Co2CuIn2 (I4/mmm), under uniaxial strain of -1.2% in the [100] direction by r2SCAN => net magnetic moment 0.70 μB per atom